Calculated properties

- Rh2Ag (P-3m1), on the lattice of Rh2Pd: PBEsol ⟨d$_{NN}$⟩ 2.619 angstrom, average distance from the Ag site to its 12 nearest neighbors 2.723 angstrom